First-principles data

With r²SCAN+rVV10, we obtain for the 7-cation-layer α-Al2O3(0001) slab (corundum, R-3c) in vacuum (indexed on a 4.8 × 4.8 × 13.0 Å cell, 2×2 cell, bare, 2 Mg for Al and 1 O vacancy per 78 Å² cell, dopants in the outermost cation layer) (remark: not checked against measurements) a mean effective co-ordination number of magnesium of 2.95, an avg. bond length (Mg) of 1.844 Å, a mean Bader charge qB of magnesium of 1.66 e, a Mg–Mg nearest-neighbour separation of 3.64 Å, a shortest Mg–V_O distance of 2.94 Å and an average change in host bond vectors far from the dopant sites of 0.00 Å.